First-principles data

r2SCAN shifted to the HSE06 gap gives potassium uranate (K₂UO₄) (Pbam, orthorhombic) an onset of direct absorption at 1 per μm of 4.09 eV, a theoretical onset above band gap of 0.10 eV, an onset of direct absorption at 10 per μm of 4.78 eV, a direct absorption at 589 nm of 0.00 per μm and an efficiency of an ideal solar cell 0.5 μm thick by direct absorption of 0.0 %.
r2SCAN+U shifted to the HSE06 gap predicts that Fe3(PO4)2·4H2O (P21/c) has an onset of direct absorption at 1 per μm of 4.33 eV, a theoretical onset above band gap of 0.18 eV, an onset of direct absorption at 10 per μm of 6.52 eV, a direct absorption at 589 nm of 0.00 per μm and an efficiency of an ideal solar cell 0.5 μm thick by direct absorption of 0.0 %.
r2SCAN+rVV10 shifted to the HSE06 gap predicts that Rb₂(O₂)Br₂ (P-3m1, trigonal) has an onset of direct absorption at 1 per μm of 3.30 eV, a theoretical onset above band gap of 0.12 eV, an onset of direct absorption at 10 per μm of 3.37 eV, a direct absorption at 589 nm of 0.00 per μm and an efficiency of an ideal solar cell 0.5 μm thick by direct absorption of 2.2 %.
r2SCAN shifted to the HSE06 gap gives Ca6EuO(PO4)4 (R-3m) an onset of direct absorption at 1 per μm of 4.66 eV, a theoretical onset above band gap of 0.76 eV, an onset of direct absorption at 10 per μm of 9.23 eV, a direct absorption at 589 nm of 0.00 per μm and an efficiency of an ideal solar cell 0.5 μm thick by direct absorption of 0.0 %.
r2SCAN shifted to the HSE06 gap predicts that Sr₂CaTeO₆ (R-3, rhombohedral) has an onset of direct absorption at 1 per μm of 5.95 eV, a theoretical onset above band gap of 0.57 eV, an onset of direct absorption at 10 per μm of 6.32 eV, a direct absorption at 589 nm of 0.00 per μm and an efficiency of an ideal solar cell 0.5 μm thick by direct absorption of 0.0 %.
r2SCAN shifted to the HSE06 gap predicts that BaPbO₂ (P2₁/c, monoclinic) has an onset of direct absorption at 1 per μm of 3.09 eV, a theoretical onset above band gap of 0.22 eV, an onset of direct absorption at 10 per μm of 3.54 eV, a direct absorption at 589 nm of 0.00 per μm and an efficiency of an ideal solar cell 0.5 μm thick by direct absorption of 3.4 %.
r2SCAN+rVV10 shifted to the HSE06 gap predicts that PbMgCdCl₆ (P-31c, trigonal) has an onset of direct absorption at 1 per μm of 4.91 eV, a theoretical onset above band gap of 0.09 eV, an onset of direct absorption at 10 per μm of 5.02 eV, a direct absorption at 589 nm of 0.00 per μm and an efficiency of an ideal solar cell 0.5 μm thick by direct absorption of 0.0 %.
r2SCAN+rVV10 shifted to the HSE06 gap gives SiS2-type beryllium bromide an onset of direct absorption at 1 per μm of 6.81 eV, a theoretical onset above band gap of 0.26 eV, an onset of direct absorption at 10 per μm of 7.22 eV, a direct absorption at 589 nm of 0.00 per μm and an efficiency of an ideal solar cell 0.5 μm thick by direct absorption of 0.0 %.
r2SCAN+rVV10 shifted to the HSE06 gap gives Cs₆Au₂Br₃Cl (C2/m, monoclinic) an onset of direct absorption at 1 per μm of 3.96 eV, a theoretical onset above band gap of 0.19 eV, an onset of direct absorption at 10 per μm of 4.02 eV, a direct absorption at 589 nm of 0.00 per μm and an efficiency of an ideal solar cell 0.5 μm thick by direct absorption of 0.0 %.
r2SCAN shifted to the HSE06 gap gives Ba2AcPuO6 (P21/c) an onset of direct absorption at 1 per μm of 4.06 eV, a theoretical onset above band gap of 0.79 eV, an onset of direct absorption at 10 per μm of 5.02 eV, a direct absorption at 589 nm of 0.00 per μm and an efficiency of an ideal solar cell 0.5 μm thick by direct absorption of 0.3 %.
r2SCAN shifted to the HSE06 gap predicts that K₂Ba₂NpO₆ (C2/m, monoclinic) has an onset of direct absorption at 1 per μm of 5.18 eV, a theoretical onset above band gap of 1.02 eV, an onset of direct absorption at 10 per μm of 5.25 eV, a direct absorption at 589 nm of 0.00 per μm and an efficiency of an ideal solar cell 0.5 μm thick by direct absorption of 0.0 %.
r2SCAN shifted to the HSE06 gap predicts that Ba₂B₅O₉(OH) (P2₁/c, monoclinic) has an onset of direct absorption at 1 per μm of 7.01 eV, a theoretical onset above band gap of 0.42 eV, an onset of direct absorption at 10 per μm of 7.95 eV, a direct absorption at 589 nm of 0.00 per μm and an efficiency of an ideal solar cell 0.5 μm thick by direct absorption of 0.0 %.
r2SCAN shifted to the HSE06 gap gives strontium orthosilicate (Sr₂SiO₄) (Fddd, orthorhombic) an onset of direct absorption at 1 per μm of 6.33 eV, a theoretical onset above band gap of 0.65 eV, an onset of direct absorption at 10 per μm of 7.07 eV, a direct absorption at 589 nm of 0.00 per μm and an efficiency of an ideal solar cell 0.5 μm thick by direct absorption of 0.0 %.
r2SCAN+rVV10 shifted to the HSE06 gap predicts that C₁₈H₁₅Cl₃O₂ (P-1, triclinic) has an onset of direct absorption at 1 per μm of 3.18 eV, a theoretical onset above band gap of 0.00 eV, an onset of direct absorption at 10 per μm of 3.20 eV, a direct absorption at 589 nm of 0.00 per μm and an efficiency of an ideal solar cell 0.5 μm thick by direct absorption of 3.0 %.
r2SCAN+U shifted to the HSE06 gap predicts that BaVO(H₂PO₄)(PO₄)·H₂O (P2₁/c, monoclinic) has an onset of direct absorption at 1 per μm of 4.02 eV, a theoretical onset above band gap of 0.11 eV, an onset of direct absorption at 10 per μm of 6.16 eV, a direct absorption at 589 nm of 0.00 per μm and an efficiency of an ideal solar cell 0.5 μm thick by direct absorption of 0.0 %.
r2SCAN+rVV10 shifted to the HSE06 gap predicts that CsLaBeSe3 (Cmcm) has an onset of direct absorption at 1 per μm of 3.29 eV, a theoretical onset above band gap of 0.21 eV, an onset of direct absorption at 10 per μm of 3.79 eV, a direct absorption at 589 nm of 0.00 per μm and an efficiency of an ideal solar cell 0.5 μm thick by direct absorption of 2.2 %.
r2SCAN+rVV10 shifted to the HSE06 gap gives C21H16FN (P-1) an onset of direct absorption at 1 per μm of 3.59 eV, a theoretical onset above band gap of 0.07 eV, an onset of direct absorption at 10 per μm of 3.65 eV, a direct absorption at 589 nm of 0.00 per μm and an efficiency of an ideal solar cell 0.5 μm thick by direct absorption of 0.9 %.
r2SCAN+U+rVV10 shifted to the HSE06 gap predicts that CaMnInCl₅ (C2/c, monoclinic) has an onset of direct absorption at 1 per μm of 4.63 eV, a theoretical onset above band gap of 0.19 eV, an onset of direct absorption at 10 per μm of 4.85 eV, a direct absorption at 589 nm of 0.00 per μm and an efficiency of an ideal solar cell 0.5 μm thick by direct absorption of 0.0 %.
r2SCAN shifted to the HSE06 gap predicts that BaPt(BO₃)₂ (R-3, rhombohedral) has an onset of direct absorption at 1 per μm of 4.14 eV, a theoretical onset above band gap of 0.21 eV, an onset of direct absorption at 10 per μm of 4.31 eV, a direct absorption at 589 nm of 0.00 per μm and an efficiency of an ideal solar cell 0.5 μm thick by direct absorption of 0.0 %.
r2SCAN+rVV10 shifted to the HSE06 gap predicts that C₂H₁₆N₄O₁₈P₂U₂ (P-1, triclinic) has an onset of direct absorption at 1 per μm of 4.76 eV, a theoretical onset above band gap of 0.03 eV, an onset of direct absorption at 10 per μm of 4.93 eV, a direct absorption at 589 nm of 0.00 per μm and an efficiency of an ideal solar cell 0.5 μm thick by direct absorption of 0.0 %.
r2SCAN shifted to the HSE06 gap predicts that Ca₂GdSbO₆ (Pc, monoclinic) has an onset of direct absorption at 1 per μm of 5.95 eV, a theoretical onset above band gap of 0.24 eV, an onset of direct absorption at 10 per μm of 6.22 eV, a direct absorption at 589 nm of 0.00 per μm and an efficiency of an ideal solar cell 0.5 μm thick by direct absorption of 0.0 %.
r2SCAN shifted to the HSE06 gap predicts that Rb₂HPO₄ (P2₁, monoclinic) has an onset of direct absorption at 1 per μm of 7.26 eV, a theoretical onset above band gap of 1.19 eV, an onset of direct absorption at 10 per μm of 8.15 eV, a direct absorption at 589 nm of 0.00 per μm and an efficiency of an ideal solar cell 0.5 μm thick by direct absorption of 0.0 %.
r2SCAN shifted to the HSE06 gap gives KLi₂AsO₄ (I-42m, tetragonal) an onset of direct absorption at 1 per μm of 6.49 eV, a theoretical onset above band gap of 0.27 eV, an onset of direct absorption at 10 per μm of 7.05 eV, a direct absorption at 589 nm of 0.00 per μm and an efficiency of an ideal solar cell 0.5 μm thick by direct absorption of 0.0 %.
r2SCAN shifted to the HSE06 gap gives Rb3Tl3HgF8 (R-3m) an onset of direct absorption at 1 per μm of 4.31 eV, a theoretical onset above band gap of 0.20 eV, an onset of direct absorption at 10 per μm of 4.93 eV, a direct absorption at 589 nm of 0.00 per μm and an efficiency of an ideal solar cell 0.5 μm thick by direct absorption of 0.0 %.
r2SCAN+rVV10 shifted to the HSE06 gap predicts that Bi₂ZnO₄ (C2/m, monoclinic) has an onset of direct absorption at 1 per μm of 3.52 eV, a theoretical onset above band gap of 0.61 eV, an onset of direct absorption at 10 per μm of 4.12 eV, a direct absorption at 589 nm of 0.00 per μm and an efficiency of an ideal solar cell 0.5 μm thick by direct absorption of 1.9 %.
r2SCAN+U shifted to the HSE06 gap gives Mg5Ni3O8 (R-3m) an onset of direct absorption at 1 per μm of 5.41 eV, a theoretical onset above band gap of 0.17 eV, an onset of direct absorption at 10 per μm of 5.64 eV, a direct absorption at 589 nm of 0.00 per μm and an efficiency of an ideal solar cell 0.5 μm thick by direct absorption of 0.0 %.
r2SCAN shifted to the HSE06 gap gives BaLaGa₃O₇ (Cmm2, orthorhombic) an onset of direct absorption at 1 per μm of 5.15 eV, a theoretical onset above band gap of 0.03 eV, an onset of direct absorption at 10 per μm of 5.99 eV, a direct absorption at 589 nm of 0.00 per μm and an efficiency of an ideal solar cell 0.5 μm thick by direct absorption of 0.0 %.
r2SCAN+U shifted to the HSE06 gap gives K2NiCl3F (Immm) an onset of direct absorption at 1 per μm of 4.87 eV, a theoretical onset above band gap of 0.12 eV, an onset of direct absorption at 10 per μm of 4.91 eV, a direct absorption at 589 nm of 0.00 per μm and an efficiency of an ideal solar cell 0.5 μm thick by direct absorption of 0.0 %.
r2SCAN shifted to the HSE06 gap predicts that cesium hypophosphite (CsH₂PO₂) (Pnma, orthorhombic) has an onset of direct absorption at 1 per μm of 6.95 eV, a theoretical onset above band gap of 0.20 eV, an onset of direct absorption at 10 per μm of 7.35 eV, a direct absorption at 589 nm of 0.00 per μm and an efficiency of an ideal solar cell 0.5 μm thick by direct absorption of 0.0 %.
r2SCAN shifted to the HSE06 gap predicts that Ba₂PaPuO₆ (P2₁/c, monoclinic) has an onset of direct absorption at 1 per μm of 2.83 eV, a theoretical onset above band gap of 0.08 eV, an onset of direct absorption at 10 per μm of 3.51 eV, a direct absorption at 589 nm of 0.00 per μm and an efficiency of an ideal solar cell 0.5 μm thick by direct absorption of 5.6 %.
r2SCAN+rVV10 shifted to the HSE06 gap gives C₁₀H₁₀Na₂O₈S₂ (P2₁/c, monoclinic) an onset of direct absorption at 1 per μm of 3.75 eV, a theoretical onset above band gap of 0.00 eV, an onset of direct absorption at 10 per μm of 3.75 eV, a direct absorption at 589 nm of 0.00 per μm and an efficiency of an ideal solar cell 0.5 μm thick by direct absorption of 0.4 %.
r2SCAN+U shifted to the HSE06 gap gives HfVSi2O7 (C2) an onset of direct absorption at 1 per μm of 3.89 eV, a theoretical onset above band gap of 0.37 eV, an onset of direct absorption at 10 per μm of 4.26 eV, a direct absorption at 589 nm of 0.00 per μm and an efficiency of an ideal solar cell 0.5 μm thick by direct absorption of 0.2 %.